Computed values

1. ordered Ga₀.₇₅Al₀.₂₅N in C2/m, neutral aluminum monovacancy (V(Al)), 32-atom cell: DFT-r2SCAN theoretical largest E_g near the Fermi energy 2.356 eV, theoretical electronic gap between occupied and empty levels 0.000 eV; vs observed: Ga0.75Al0.25N (alloy): optical gap 4.2 eV (film, nanostructure, 10 K, approximate absorption edge, waveguide layer in GaN quantum dot heterostructure, photoluminescence excitation)
2. HfMo₂V in P2/m: rev-vdW-DF2 average DOS within approximately ±0.4 eV of the Fermi level 1.022 states/eV per atom
3. MnTe₂, (001) thin film, about 8 Å thick: DFT-PBE net magnetic moment μ 1.02 Bohr magnetons per atom
4. Ag₃Mg(100) slab in I4/mmm, 6.1 Å film: revPBE+D3(BJ) WF 3.94 eV
5. ordered NiGe₀.₅Si₀.₅(110) slab in Pmm2, 9.1 Å film: DFT-r2SCAN average DOS within approximately ±0.2 eV of the Fermi level 0.272 states/eV per atom
6. Hf₂S₅SeZr, nanosheet: DFT-PBEsol IP 6.15 eV
7. ordered BiSbS₁.₅Se₁.₅ in Cm: PET-OMAD-S+D3(BJ) (machine-learned potential) Hill shear modulus 19.36 GPa, VRH Young's modulus 50.50 GPa, maximum zone-centre vibrational frequency of the computational cell 286.7 cm^-1, Poisson's ratio from the Hill-averaged bulk and shear moduli 0.304
8. CrF₆K₂Mg in I4/mmm: DFT (LDA) effective mass of electrons 2.58 m_0
9. AlBN₂(112̄0) slab in R3m, 4.3 Å film: HSE06@PBE theoretical electronic band gap 2.43 eV
10. Sc4In2AlGaN8 in Fmm2: DFT-r2SCAN calculated density 5.731 g/cm3, mean nearest-neighbour (NN) spacing 2.184 Å, lattice constant a 6.326 Å, length of lattice vector b 9.041 Å, length of lattice vector c 12.53 Å, Al–neighbour distance averaged over the 6 closest atoms 2.151 Å
11. In3AlO6 in Cm: MACE-MPA-0 (machine-learned potential) Debye temperature from elastic constants 388.9 K
12. TiAl2 in I41/amd, (001) surface, 18.2 Å film: DFT-PBE average DOS within approximately ±0.2 eV of the Fermi level 0.460 states/eV per atom
13. CaO, (001) film, about 14 Å thick, with Mg for the outermost Ca: DFT-HSE06 IP 6.63 eV
14. ordered Mg₀.₁₂₅Zn₀.₈₇₅O in Amm2, substitutional gallium on the zinc site (Ga(Zn)) (site 3 of 4), 1 in 14: MACE-MPA-0+D3(BJ) (machine-learned potential) substitution energy E_sub -0.56 eV
15. BaPbTi2O6 in Pmm2: PBE+U (remark: doubtful: it relaxed to a cell whose proportions differ from the given one's by over 8%) volume 13.1 Å3/atom
16. beta-MoSi2 in P6222, (0001) surface, 8.8 Å film: DFT-PBEsol mean nearest-neighbour (NN) spacing 2.485 Å, z_max − z_min of the slab's atomic positions 6.633 Å, closest atom–atom distance 2.436 Å
17. C₃GaInN₆ in R3c: rev-vdW-DF2 (remark: doubtful: it includes the strain energy of another functional's geometry) formation energy -0.03 eV/atom
18. Hf₂MgO₅(001) slab in Cmcm, 15.5 Å film: DFT (LDA) electron affinity (EA) 1.77 eV
19. CaGeSi in R3m, (11-20) surface, 9.8 Å film: DFT-r2SCAN electron affinity (EA) 3.15 eV
20. GaAl4N5 in R3m, O substituting for N (site 2 of 5), 20% O: DFT-PBEsol theoretical largest E_g near the Fermi energy 1.478 eV, theoretical electronic gap between occupied and empty levels 0.000 eV
21. ScNi2 in Fd-3m, Al substituting for Ni, 1 in 16: PET-OMat-S (machine-learned potential) substitution energy E_sub -0.54 eV
22. pyrite-type PdSe₂, neutral antisite selenium on the palladium sublattice (Se(Pd)), 24-atom cell, Pd-rich: DFT-PBEsol formation energy E_f 2.52 eV
23. β-N₄Si₃(0001) slab, 5.8 Å film: revPBE+D3(BJ) (remark: doubtful: it includes the strain energy of another functional's geometry) surface energy 3.11 J/m2; vs observed: N4Si3 (phase not stated): mean surface energy 1.8 J/m² (clean powder)
24. Pd2Si in P-62m, Bi substituting for Si (site 2 of 2), 11.1% Bi: DFT-PBE average DOS within approximately ±0.4 eV of the Fermi level 0.184 states/eV per atom